DFT results

UPuBr6 (space group P-6) by r²SCAN+rVV10 -> ΔH_f -1.86 eV per atom